When C2H6N10O2 (P-1) (+2% biaxial strain in the (001) plane) is calculated with r2SCAN+D3(BJ) (remark: doubtful), the me* is 4.31 m_e.
When tetragonal CHN (I4mm) (at 3 GPa) is calculated with MGGAC, the me* is 1.46 m_e.
When In4Ga2Se5S (P3m1) (at 6 GPa) is calculated with rev-vdW-DF2, the me* is 0.08 m_e.
When C6H5NO3 (P21/m) is calculated with r2SCAN+D3(BJ)-ATM, the me* is 2.27 m_e.